Simulation summary

We ran r2SCAN on copper chromium titanium sulfide (Cu2CrTi3S8) (space group No. 166) and found that its V/N is 17.6 Å³ per atom. When Sr2Ag2NiO2Se2 (space group No. 139) is calculated with r2SCAN, the mean Bader atomic volume of silver is 19.0 Å³, the mean Bader atomic volume of strontium is 16.8 Å³, the mean Bader atomic volume of nickel is 10.5 Å³, the mean Bader atomic volume of oxygen is 13.1 Å³ and the mean Bader atomic volume of selenium is 27.4 Å³. When barium rhodium bismuth antimonide (BaRhBiSb) (space group No. 63) is calculated with r²SCAN+rVV10, the per-atom electron population of the occupied Ba(5p) states is 6.0, the normalized first moment of the occupied Ba 5p projected density of states about EF is -13.72 eV, the per-atom electron population of the occupied Rh(4d) states is 8.6, the normalized first moment of the occupied Rh 4d projected density of states about EF is -2.47 eV, the per-atom electron population of the occupied Bi(6s) states is 1.8 and the normalized first moment of the occupied Bi 6s projected density of states about EF is -10.89 eV. When TaNb5 (space group Cmmm) is calculated with r2SCAN, the shear modulus G is 32.1 GPa, the tensile modulus is 90.8 GPa, the Poisson's coefficient ν is 0.42, the density is 9.91 g/cm^3, the B is 179 GPa and the universal anisotropy index A^U is 1.4. When the Sc-Pd-Au compound Sc2Pd8Au (space group No. 12) is calculated with r2SCAN, the reflectivity at 450 nm is 56 %, the reflectivity at 550 nm is 56 %, the reflectivity at 633 nm is 58 % and the reflectivity at 650 nm is 58 %. When Rb2(AsF6)Br (space group No. 12) is calculated with r2SCAN, the ΔHf is -2.50 eV/atom. We ran r2SCAN on the Mg-Ti-Pd compound Mg3TiPd12 (space group No. 123) and found that its PDOS(EF) of titanium 3d orbitals per eV per atom of Ti is 0.95 and its PDOS(EF) of palladium 4d orbitals per eV per atom of Pd is 0.87. When Pt3CuZn6 (space group P21/m) is calculated with r2SCAN, the closest Cu–Zn contact distance is 2.55 Å and the closest Pt–Zn contact distance is 2.57 Å.